SnPt<sub>2</sub>SSe<sub>5</sub> in P3m1, under biaxial strain of +3% in the (0001) plane by r2SCAN+D3(BJ) → lattice constant a 3.843 Å, lattice constant c 15.82 Å, density 7.679 g/cm³, mean distance to the nearest neighbour 2.579 Å, shortest distance from Sn to its first shell of neighbours 2.631 Å, longest distance from Sn to its first shell of neighbours 2.714 Å
PdTe2 in P-3m1 by r2SCAN → lattice constant a 4.066 Å, lattice constant c 5.261 Å, density 7.972 g/cm³, mean distance to the nearest neighbour 2.719 Å, shortest distance from Pd to its first shell of neighbours 2.719 Å, longest distance from Pd to its first shell of neighbours 2.719 Å; vs observed: a = 4.037, c = 5.126 Å (Cd(OH)2 type, 293 K, X-ray powder diffraction), density 8.3 g/cm³ (Cd(OH)2 (C6) type, single crystal, X-ray density)
Al<sub>2</sub>SSe<sub>2</sub> in Cc by HSE06 → lattice constant a 11.69 Å, lattice constant b 6.646 Å, lattice constant c 7.351 Å, density 3.318 g/cm³, mean distance to the nearest neighbour 2.278 Å, β of the conventional cell 121.2 °
SrPtCuGa<sub>2</sub> in P4/nmm, under biaxial strain of +0.5% in the (001) plane by r2SCAN → lattice constant a 4.431 Å, lattice constant c 9.877 Å, density 8.318 g/cm³, mean distance to the nearest neighbour 2.667 Å, shortest distance from Sr to its first shell of neighbours 3.280 Å, longest distance from Sr to its first shell of neighbours 3.820 Å
InGa5P2Sb4 in P3m1, at 2 GPa by r2SCAN → lattice constant a 4.164 Å, lattice constant c 20.80 Å, density 5.384 g/cm³, mean distance to the nearest neighbour 2.515 Å, shortest distance from In to its first shell of neighbours 2.708 Å, longest distance from In to its first shell of neighbours 2.773 Å
CrPt<sub>4</sub> in P-1 by PBEsol → lattice constant a 3.859 Å, lattice constant b 4.738 Å, lattice constant c 4.742 Å, density 19.10 g/cm³, mean distance to the nearest neighbour 2.708 Å
Sr<sub>3</sub>In<sub>2</sub>O<sub>6</sub> in I4/mmm, under biaxial strain of +1.5% in the (001) plane by r2SCAN → lattice constant a 4.188 Å, lattice constant c 20.23 Å, density 5.506 g/cm³, mean distance to the nearest neighbour 2.193 Å, shortest distance from O to its first shell of neighbours 2.061 Å, longest distance from O to its first shell of neighbours 2.128 Å
AuAg<sub>6</sub> in R-3m, pressure: 5 GPa by r2SCAN → lattice constant a 4.563 Å, lattice constant c 19.53 Å, density 11.95 g/cm³, mean distance to the nearest neighbour 2.782 Å, shortest distance from Ag to its first shell of neighbours 2.779 Å, longest distance from Ag to its first shell of neighbours 2.804 Å
MgZn<sub>6</sub>Se<sub>5</sub>Te<sub>2</sub> in R3m, under biaxial strain of +1.6% in the (0001) plane by r2SCAN → lattice constant a 4.187 Å, lattice constant c 70.39 Å, density 4.973 g/cm³, mean distance to the nearest neighbour 2.505 Å, shortest distance from Te to its first shell of neighbours 2.600 Å, longest distance from Te to its first shell of neighbours 2.694 Å
γ-Nb4N3 in I4/mmm, +0.75% uniaxial strain along [110] by r2SCAN → lattice constant a 4.405 Å, lattice constant c 8.606 Å, density 8.228 g/cm³, mean distance to the nearest neighbour 2.174 Å, shortest distance from Nb to its first shell of neighbours 2.152 Å, longest distance from Nb to its first shell of neighbours 2.234 Å; vs observed: unstrained Nb4N3 (tetragonal ordered, I4/mmm): a = 4.382, c = 8.632 Å; unstrained NbN0.75 (alloy, tetragonal, I4/mmm): density 8.32 g/cm³ (300 K, 42.9 at.% N)
TlGaSSe in P3m1, under uniaxial strain of +0.75% in the [1-100] direction by HSE06+D3 → lattice constant a 3.852 Å, lattice constant c 8.211 Å, density 6.091 g/cm³, mean distance to the nearest neighbour 2.518 Å, shortest distance from Se to its first shell of neighbours 2.651 Å, longest distance from Se to its first shell of neighbours 2.654 Å
InAuAs<sub>2</sub> in C2/m by r2SCAN → lattice constant a 11.57 Å, lattice constant b 3.685 Å, lattice constant c 4.394 Å, density 8.560 g/cm³, mean distance to the nearest neighbour 2.591 Å, β of the conventional cell 107.1 °